Computed values

- zinc-blende AlP (F-43m), interstitial N: DFT-r2SCAN (remark: this charge state isn't settled) shortest N–P bond length, q = +1 1.62 Å